Simulation summary

At the harmonic transition-state theory on rev-vdW-DF2 level, dissociation of adsorbed cyclo[CH2CH2CH2CH2CH2CH2] into cyclo[CH2CH2CH2CH2CH2CH]* and H* on Si/Ti-terminated Ti5Si3(0001) (remark: this method missed its lab check on barriers; the program warned about an electronic state) shows a log10 of the forward rate constant in s⁻¹ at 200 °C of 8.3, a log10 of the forward rate constant in s⁻¹ at 300 °C of 8.9, a log10 of the forward rate constant in s⁻¹ at 400 °C of 9.4, a log10 kb (s⁻¹ per site, unit coverages) at 300 °C of -5.5 and a base-10 logarithm of the reactive sticking coefficient at 300 °C of -0.7.
At the r2SCAN+rVV10 level, a ferroelectric o-phase (Pca21) HfO2 (001) layer between two grounded Zr (0001) contacts (monodomain layer 8 cation planes thick, abrupt junctions, hcp Zr strained to be commensurate with it, P taken as the difference from cubic fluorite) (remark: the same calculation in HSE06 missed its lab check; the electrode is strained by up to 7.1%; an electrode reconstructed) shows a Φn (P pointing away from the interface) of 1.08 eV, an n-type Schottky barrier with polarisation pointing towards the interface of 1.31 eV, a p-type Schottky barrier with polarisation pointing away from the interface of 3.89 eV and a φBp at the interface where P points from the film into the electrode of 3.66 eV.
According to transition-state theory on HSE06-D3(BJ)//r2SCAN+rVV10, the reaction CBr4(g) → CBr3* + Br* (dissociative adsorption; CBr3 goes to the As atom and Br to the Ga atom) at two top atoms that face each other across a trough (bare Ga and bare As) on clean (110) surface of GaAs (lateral cell area of 1.35 nm²) (remark: r2SCAN+rVV10 missed its lab check on barriers; a spin crossing wasn't calculated; its electronic state is in doubt) has a log10 of the number of barrier crossings per second per free site from the gas at 1 Torr, 400 °C of 3.2, a log10 of the number of barrier crossings per second per free site from the gas at 1 Torr, 550 °C of 3.0, a log10 of the number of barrier crossings per second per free site from the gas at 1 Torr, 700 °C of 2.9, a log10 of the rate constant in s⁻¹ from the adsorbed state at 400 °C of 8.8, a log10 of the rate constant in s⁻¹ from the adsorbed state at 550 °C of 9.6 and a log10 of the rate constant in s⁻¹ from the adsorbed state at 700 °C of 10.2.
According to DFT (r2SCAN), carbon on the oxygen site (CO) in ferroelectric orthorhombic hafnia (on O bonded to 3 Hf at 2.10 Å on average, magnetization 1 μB per cell at charge +1 and 0 μB per cell at charge 0, not the lowest-energy form at charge +1) (remark: such barriers missed their lab check, and real ones can be far lower) has a classical barrier to electron trapping by the defect in charge state +1, from configuration-coordinate curves of 0.80 eV, a Marcus activation energy for electron capture by the defect in charge state +1 of 0.57 eV and a Marcus hole-capture barrier, q = 0 of 0.32 eV.
At the r2SCAN+rVV10//rev-vdW-DF2 level, the reaction Cu(hfac)(cod)* → Cu(cod)* + hfac* on Al-terminated θ-CuAl2(001) precovered with 3.8 CH3 per nm² (1.83 nm² cell, cod: 1,5-cyclooctadiene, hfac: hexafluoroacetylacetonate) (remark: the same calculation in rev-vdW-DF2 missed its lab check on clean surfaces' barriers; the surface itself rearranges; a bond is so stretched that an adsorbate may be little more than its pieces; an adsorbed state may be short-lived; it may split as it lands; the search may have missed a lower arrangement of the layer) shows an activation energy from the adsorbed reactant of 0.65 eV.
According to RPBE//rev-vdW-DF2, N2O* → NO* + N* on Rh(111) with 1.3 hfac ligands per nm² preadsorbed (1.57 nm² cell, hfac: hexafluoroacetylacetonate) (remark: not checked against measurements) has a reaction energy at infinite separation of the adsorbed species of -1.82 eV.
According to DD-r2SCAN + one-dimensional multiphonon theory with HSE06 coupling, hafnium on the lanthanum site (HfLa) in hexagonal lanthana (spin state with total moment 1 μB for defect charge 0 and 0 μB for defect charge -1, metastable form of the defect at charge 0) (remark: one charge is never the lowest (negative U); near or past the s-wave limit, so it only shows fast capture; such values missed their lab check badly, and real capture can be far faster) has a direct multiphonon-emission cross section for conduction-band electron capture at 300 K, q = 0 of 4.5e-14 cm².
According to LAK on r2SCAN geometries, wurtzite CdS (P63mc) with Al on 1.39% of the Cd sites (2.8×10²⁰ cm⁻³) (periodic array of neutral dopants, at the undoped r2SCAN+rVV10 lattice, no spin-orbit coupling) (remark: the same calculation in HSE06 missed its lab check) has an optical bandgap increase with EF raised rigidly in the undoped host bands to give the same electron count of 0.715 eV, a rigid-band conductivity effective mass of the pure host at the same free-electron density of 0.317 m0 and an unscreened free-carrier plasma energy from rigid filling of the undoped host's conduction bands to the same electron concentration of 1.10 eV.